DFT (PBEsol) predicts that GaHf$_{5}$Sn$_{3}$ (P6$_{3}$/mcm) (-0.5% [1$\bar{1}$00] uniaxial strain) has an average transverse strain of 0.120 %.
DFT (PBE) gives Bi$_{2}$MgO$_{5}$ (Cmcm) (at 6 GPa) a density of electronic states g(E) within roughly 0.4 eV on either side of the Fermi level of 0.308 states/eV per atom.
PET-MAD-S 1.6 (machine-learned potential) gives N$_{3}$Nb$_{2}$Zr (P$\bar{3}$m1) a cell volume per atom of 11.3 Å^3/atom.
PET-OMat-S (machine-learned potential) gives RhCo4Ni (P3m1) a G$_{VRH}$ of 103.1 GPa, a polycrystalline Young's modulus (Hill) of 259.9 GPa, a C$_{11}$ of 352.2 GPa, a C$_{12}$ of 112.8 GPa, a C$_{13}$ of 83.03 GPa and a C$_{33}$ of 366.8 GPa.